Computed values

compound & space group & system & theory & remark & ⁹¹Zr Fermi contact term A$_{iso}$ [MHz] \\
\hline
monoclinic ZrO$_{2}$ & No. 14 & As-for-O substitution, charge +2, spin 1/2, on the O site with 3 Zr at a mean 2.09 Å, about C1 symmetry, nucleus: Zr with 6 O at 2.03 to 2.34 Å and 1 As at 2.86 Å, 2.86 Å from the atom with the most spin & r2SCAN on HSE06 geometries & this charge is never the stable one; the isotropic part is numerically unsure by about 3 MHz; the isotropic part lacks core polarization; in a test radical the isotropic part was over 25% off the all-electron value & -37.5 \\